{"formula": "orthorhombic KTl2F3", "sg": "Immm, no. 71", "xc": "r²SCAN", "me* [mₑ]": 0.54}
{"formula": "monoclinic Rb3La2AcTe6", "sg": "C2/m, no. 12", "xc": "r2SCAN+rVV10", "density-of-states mass of conduction electrons [mₑ]": 1.4, "effective conduction band density of states (300 K) [cm^-3]": 4.1e+19, "CB1–CB2 separation [eV]": 0.17, "valence-band hole effective mass [mₑ]": 0.84, "density of states effective mass of holes [mₑ]": 1.5, "effective DOS Nv (T = 300 K) [cm^-3]": 4.7e+19}
{"formula": "tetragonal TaFe2Ru", "sg": "P4mm, no. 99", "xc": "r²SCAN", "magnitude of ms(Ta) with SOC [μ_B]": 0.28, "magnitude of ms(Ru) with SOC [μ_B]": 0.40, "net spin moment μS from a spin-orbit calculation [μB per formula unit]": 4.96}
{"formula": "monoclinic ScPd2Au6", "sg": "C2/m, no. 12", "xc": "r²SCAN", "absorption cross section per unit volume of a small sphere in water from 400 to 700 nm [μm²/μm³]": 16, "absorption cross section per unit volume of a small sphere in water from 700 to 1350 nm [μm²/μm³]": 5.5}